DFT results

We ran r²SCAN on 99Ru Mössbauer spectroscopy of NbFeRu₂ (space group Fm3̄m) and found that its Ru Mössbauer isomer shift with respect to ruthenium metal is -0.13 mm/s and its Ru Mössbauer quadrupole coupling constant e²qQ is 0.00 mm/s.

When BaAu₃Ga₄ (space group P4/mmm) is calculated with r²SCAN, the interband part of Im ε(ω) at a photon energy of 0.5 eV is 50, the interband part of Im ε(ω) at a photon energy of 0.75 eV is 34, the interband part of Im ε(ω) at a photon energy of 1 eV is 34, the interband part of Im ε(ω) at a photon energy of 1.25 eV is 41, the interband part of Im ε(ω) at a photon energy of 1.5 eV is 30 and the interband part of Im ε(ω) at a photon energy of 2 eV is 20.

We ran r²SCAN on Cu₂TiAl (space group P6₃/mmc) and found that its electronic DOS at the Fermi energy is 0.39 per eV per atom.

When alpha-boron is calculated with r²SCAN, the shear modulus is 210 GPa, the Young's modulus is 476 GPa, the Poisson's coefficient ν is 0.13, the density is 2.48 g/cc, the inverse volume compressibility is 215 GPa and the universal elastic anisotropy index is 0.25. Experiment gives B (phase not stated) a shear modulus of 203 GPa, a Young's modulus of 400 GPa (fiber, tensile), a Poisson's ratio of 0.21 (fiber) and a bulk modulus of 187 GPa. Experiment gives B (β, R-3m) a density of 2.34 g/cm³ (single crystal, 293 K).

We ran r²SCAN+U shifted to the HSE06 gap on CuCr₂(P₂O₇)₂ (space group P2₁/c) and found that its refractive index n along [010] at λ = 589 nm is 1.68, its RI at 589 nm (almost normal to the bc plane) is 1.68 and its n(589 nm) at 9° from c is 1.72.

When PdPtB (space group Pmn2₁) is calculated with r²SCAN, the color coordinate L* is 75, the a* value is -2, the b* (CIELAB color) is 3 and the CIELAB chroma C* is 4.

When C₅H₆N₂O₂S (space group P1̄) is calculated with r²SCAN+rVV10, the electron effective mass at 7° from [011] is 2.4 m₀, the electron effective mass at 19° from [110] is 3.1 m₀ and the electron effective mass at 23° from [11̄1] is 11 m₀.

When YbNi₃Ga₂ (space group P6/mmm) is calculated with r²SCAN, the n(Ga 4s) per atom summed over filled states is 1.1, the DOS-weighted average of E − EF over occupied Ga 4s states is -7.22 eV, the n(Ga 4p) per atom summed over filled states is 2.4 and the DOS-weighted average of E − EF over occupied Ga 4p states is -3.63 eV.

We ran r²SCAN+U on UNpO₅ (space group C2/c) and found that its mean net atomic charge of U from Bader analysis is 2.87 e, its mean net atomic charge of Np from Bader analysis is 2.77 e and its mean net atomic charge of O from Bader analysis is -1.13 e.

We ran r²SCAN+rVV10 on La₅YP₆ (space group C2/m) and found that its interband part of Im ε(ω) at a photon energy of 0.5 eV is 10, its interband part of Im ε(ω) at a photon energy of 0.75 eV is 10, its interband part of Im ε(ω) at a photon energy of 1 eV is 9.3, its interband part of Im ε(ω) at a photon energy of 1.25 eV is 8.5, its interband part of Im ε(ω) at a photon energy of 1.5 eV is 8.2 and its interband part of Im ε(ω) at a photon energy of 2 eV is 8.3.

When ZnAu₂O₄ (space group I4₁/amd) is calculated with r²SCAN, the K/μ is 3.00, the speed of sound (longitudinal) is 3.77 km/s, the transverse wave speed cT is 1.81 km/s, the vm is 2.04 km/s, the Debye temperature is 251 K and the lower limit of lattice thermal conductivity is 0.70 W/mK.

We ran r²SCAN+U on SrNi(SeO₄)₂ (space group R3̄) and found that its shear modulus is 35.7 GPa, its Young's modulus is 89.7 GPa, its Poisson's coefficient ν is 0.26, its density is 4.72 g/cc, its inverse volume compressibility is 58.5 GPa and its universal elastic anisotropy index is 0.70.